Simulation summary

[PBEsol] BaCaAs (space group I4/mmm): 300 K nanowire resistivity for a square cross section 8 nm on a side = 80.0 micro-ohm cm
[r2SCAN] trigonal SrTh2N2F4 (space group P-3m1): formation energy per atom = -3.5 eV/atom
[r2SCAN] hexagonal lithium zirconium antimonide (LiZr5Sb3) (space group P63/mcm): ρ = 7.28 g/cm³, energy relative to the most stable decomposition products = 96 meV atom⁻¹, E_coh = 4.85 eV/atom, DOS at E_F = 0.62 per eV per atom
[r2SCAN, from the optical spectrum] orthorhombic intermetallic Li2BaPt (space group Pmmn): intraband plasma energy ħω_p = 2.27 eV
[PBE] MnOsB4 (space group P-6m2): formation energy per atom = -0.3 eV/atom
[r2SCAN] tetragonal intermetallic Na2Li4Au3In3 (space group I-4m2): volume = 18 Å3/atom
[an independent-particle absorption spectrum (r2SCAN, shifted to HSE06's gap)] RbKBr6 (space group P2/m): optical anisotropy Δn (589 nm) = 0.729, 589 nm refractive index = 2.11, computed energy of the absorption threshold above the fundamental gap = 0.26 eV
[r2SCAN] rhombohedral Sr2MgTeO6 (space group R-3): volume = 12 Å3/atom
[r2SCAN] orthorhombic silver copper sulfide (space group Cmcm): electron effective mass m* = 0.60 mₑ
[r2SCAN] hexagonal intermetallic LaCdIn (space group P-62m): volume = 28 Å3/atom
[r2SCAN+rVV10] trigonal Sn2As2Te5 (space group P-3m1): volume = 29 Å3/atom
[r2SCAN+rVV10] orthorhombic cesium copper titanium telluride (Cs2Cu2TiTe4) (space group C222): net spin moment = 0.0 μB per atom